Calculated properties

r2SCAN+rVV10 run on Ta3Zn2N (P4132), (001) surface, 5.2 Å film finished: electron affinity (EA) = 3.9 eV
r2SCAN+D3(BJ) run on LiCdBO3 (P-1), (110) surface, 8.8 Å film finished: electron affinity (EA) = 2.6 eV
HSE03 run on ordered HfS1.5Se0.5, 2D sheet finished: electron affinity (EA) = 5.1 eV
HSE06 run on CsReCl6, slab model of the (11-20) surface, thickness t ≈ 14 Å (ordered-cell indices) (remark: doubtful) finished: electron affinity (EA) = 6.2 eV